optB88-vdW//rev-vdW-DF2 gives *SiHCH3 → *SiCH3 + *H over Ru(0001) (remark: the same calculation in rev-vdW-DF2 missed its lab check; a bond is so stretched that an adsorbate may be little more than its pieces) an activation energy from the adsorbed reactant of 0.15 eV.
rev-vdW-DF2 predicts that CHNC* dissociation into CH* and CN* on Ir(111) (remark: this method missed its lab check) has an activation energy from the adsorbed reactant of 0.76 eV.
r2SCAN+rVV10//rev-vdW-DF2 gives the reaction Al(CH3CH(CH2)CH3)2Cl* → Al(CH3CH(CH2)CH3)Cl* + CH3CH(CH2)CH3* on Al-terminated Al3Ti(110) (remark: the same calculation in rev-vdW-DF2 missed its lab check; the saddle has no imaginary mode on a rigid slab) an activation energy from the adsorbed reactant of 0.14 eV and a transition-state energy referenced to the vapor-phase reactant of -1.43 eV.
r2SCAN+rVV10//rev-vdW-DF2 gives the reaction CHC* → C2* + H* on Si-terminated tetragonal MoSi2(112) (remark: the same calculation in rev-vdW-DF2 missed its lab check) an activation energy from the adsorbed reactant of 2.27 eV.
optB88-vdW//rev-vdW-DF2 predicts that the reaction Al(acac)(CH3)* → Al(acac)* + CH3* on Mo(321) (acac: acetylacetonate) (remark: the same calculation in rev-vdW-DF2 missed its lab check) has an activation energy from the adsorbed reactant of 0.28 eV.
RPBE//rev-vdW-DF2 predicts that the bond-breaking step that turns adsorbed CH$_{3}$CCHC into adsorbed CH$_{2}$CCHC plus hydrogen adatom on Co/Si-terminated CoSi(100) has an activation energy from the adsorbed reactant of 0.93 eV.
r2SCAN+rVV10//rev-vdW-DF2 gives the reaction CH3N(CH2)CH3* → CH3N(CH2)CH2* + H* on Ni(111) (remark: the same calculation in rev-vdW-DF2 missed its lab check) an activation energy from the adsorbed reactant of 0.78 eV.
RPBE//rev-vdW-DF2 predicts that the reaction Ti(N(CH3)2)2Cl2* → Ti(CH3NCH2)(N(CH3)2)Cl2* + H* on N/Ti-terminated TiN(100) (remark: the barrier may be too low, as DFT didn't follow the whole path) has an activation energy from the adsorbed reactant of 1.34 eV and a transition-state energy referenced to the vapor-phase reactant of 0.70 eV.